Computed values

crystal, symmetry, system, theory, remark, result
B in place of one Co atom 2.1 Å below the Al/Co-terminated CoAl(110) surface, -, B relaxes off the site, BEEF-vdW on rescaled rev-vdW-DF2 geometries, "the same calculation in rev-vdW-DF2 missed its lab check on pure metals; reference state: run without spin, though it may be magnetic", "impurity segregation energy, E(this site) − E(same site type 4.1 Å deep) -1.04 eV"
α-Al₂O₃, -, "Cᵢ defect, net spin 0 μB at charge +4 and 1 μB at charge +3, in a metastable form at charge +4", HISS, the same atoms are lower as another defect; an unsure charge correction, ΔQ (+4/+3) 1.77 amu^½ Å; largest single-atom relaxation between charge states +4 and +3 0.27 Å
polar orthorhombic HfO₂, "Pca2₁, No. 29", "Ti_Hf defect, net spin 1 μB at charge +1 and 0 μB at charge 0", HSE06 hybrid DFT, the same atoms are lower as another defect; such values missed their lab check, "effective phonon energy ħΩ in charge state +1, along the +1/0 configuration coordinate 29 meV; E_rel (q = 0, from the q = +1 geometry) 1.51 eV; mean number of phonons emitted (Huang–Rhys factor) on relaxing in charge state 0 from the charge +1 geometry 41; effective phonon energy ħΩ in charge state 0, along the +1/0 configuration coordinate 33 meV; emission linewidth at 0 K for electron capture by the +1 charge state 0.61 eV"
β-Si₃N₄, -, "Taᵢ defect, charge +2, spin 3/2, about S6 symmetry, nucleus: Si with 4 N at 1.70 to 1.78 Å, 2.85 Å from the atom with the most spin, mean of 6 alike", DD-PBE0 on HSE06 geometries, the isotropic part lacks core polarization, isotropic hyperfine interaction with the ²⁹Si nucleus -1.48 MHz; anisotropic ²⁹Si hyperfine constant b (A∥ = a + 2b) -0.52 MHz